PBEsol gives orthorhombic Ni2Ge a DOS near E_F (about ±0.4 eV) of 0.496 states/eV per atom.
vdW-DF gives TaMoS3Se (P3m1) a DOS near E_F (about ±0.4 eV) of 0.352 states/eV per atom.
PBEsol predicts that a Sn-for-Si substitution in fluorite-type CoSi2 (1 out of 16) has a DOS near E_F (about ±0.4 eV) of 0.344 states/eV per atom.
LDA gives a neutral Zr monovacancy (8-fold site) in Zr5Bi3As (P63/mcm) (36-site supercell) a DOS near E_F (about ±0.4 eV) of 0.598 states/eV per atom.
LDA predicts that an O-for-C substitution (site 3 of 3) in Ta2Mo3C5 (P-6m2) (20% O substitution) has a DOS near E_F (about ±0.4 eV) of 0.445 states/eV per atom.
PBE predicts that Li3AgPd2H4 (Amm2) (remark: doubtful: it relaxed to a cell whose proportions differ from the given one's by over 8%) has a DOS near E_F (about ±0.4 eV) of 0.105 states/eV per atom, a G_H of 25.22 GPa, a VRH Young's modulus of 65.60 GPa, a largest normal-mode wavenumber at the simulation cell's Brillouin-zone center of 1726 cm⁻¹, an energy of mixing ΔE_mix (reference states: Li2PdH2 and Ag2PdH2, both in space group I4/mmm) of -9.493 meV/atom and a Hill-averaged Poisson ratio of 0.300.
LDA gives hexagonal NiSb a DOS near E_F (about ±0.4 eV) of 0.553 states/eV per atom.
vdW-DF predicts that a neutral Zr antisite on the Hg site (site 1 of 2) in ZrScHg6 (P-6m2) (24-site supercell) has a DOS near E_F (about ±0.4 eV) of 0.655 states/eV per atom.